First-principles data

According to PBEsol, Au3In [Pmmn] has a formation energy of -0.14 eV/atom.

According to mBEEF, the (001) surface of Ti2MoGe2Si4 [C222] (19.6 Å film) has a WF of 3.93 eV.